DFT results

TiRu3 [I4/mmm]; PBEsol; bulk modulus B: 273 GPa
NiMnCo2Fe6 [P4mm]; PBEsol; density ρ: 8.597 g/cc; mean NN distance: 2.414 Å; a: 2.796 Å; c lattice constant: 14.00 Å; mean Mn-site bond distance (CN = 12): 2.533 Å
Ni3SnS4 [P-43m]; GAM; cell volume per atom: 19.0 Å³/atom
Pb4Sn3S7 [Imm2], -3% uniaxial strain along [100]; HSE06; calculated bandgap energy: 0.00 eV
Sn2CoFe4 [R-3m], under an applied pressure of 6 GPa; r²SCAN; volumetric change: -3.960 %
TaRuPb2O6 [P4/mmm], under biaxial strain of +2% in the (110) plane; r2SCAN+rVV10; magnetic moment per atom: 0.10 Bohr magnetons per atom
LiTaS3 [Pnma]; MACE-MPA-0+D3(BJ) (machine-learned potential); cell volume per atom: 18.0 Å³/atom
BN [Fmm2], [100], [010] shear strain component = +1.5%; N12-SX; harmonic mean of the directional hole effective masses: 0.903 mₑ